First-principles data

Crystal, Symmetry, System, lab value, Method, Remark, Result
(110) rocksalt BaS surface, -, 11.4 Å film, "BaS (cubic, Fm-3m): electron affinity = 0.84 eV (800 K)", PBE0@PBE, -, electron affinity χ 1.5 eV
rhombohedral La2CCl, R-3m, "neutral Cl vacancy, 28-atom cell", -, optB88-vdW, -, density of states within about 0.4 eV of the Fermi energy 0.437 states/eV per atom
orthorhombic ordered Mg0.125Zn0.875O, Amm2, "neutral Zn vacancy (site 2 of 4), 32-atom cell", -, PBEsol, "doubtful: the moment doesn't fit the electron count, so bands are partly filled on this k-mesh", net spin magnetic moment per cell 1.895 Bohr magnetons; largest on-site spin moment 0.281 Bohr magnetons
(11-20) trigonal TlAlPAs surface, P3m1, 8.2 Å film, -, MACE-MPA-0 (machine-learned potential), -, γ_surf 0.4 J/m²
GaVC2, P63mc, "(11-20) surface, 8.2 Å film", -, WC, -, electron affinity χ 3.9 eV
Al2SnSiO7, Cm, -, -, HSE06@PBE, -, calculated bandgap 4.6 eV
(100) anatase-type ZrO2 surface, -, 8.1 Å film, -, PBE, -, ionization potential (IP) 6.7 eV
HfTiSi2, Pmc21, "V substituting for Ti, 1 in 8", -, MACE-MPA-0 (machine-learned potential), -, substitution energy 0.9 eV
Rh, -, "(110)-oriented film, about 8 Å thick, with Cu for the outermost Rh", -, PBE, -, density of states within about 0.2 eV of the Fermi energy 1.401 states/eV per atom
Li2RuSb2, Cmcm, -, -, PET-OMAD-S (machine-learned potential), without LO-TO splitting, highest Γ-point phonon frequency 327 1/cm
orthorhombic Hf2SnPbSi4O16, Imm2, -, -, PBEsol, -, orientationally averaged effective hole mass (harmonic average) 1.904 m_e
(110) cubic InN surface, -, 14.3 Å film, -, r2SCAN+rVV10, doubtful: it includes the strain energy of another functional's geometry, γ_surf 1.7 J/m²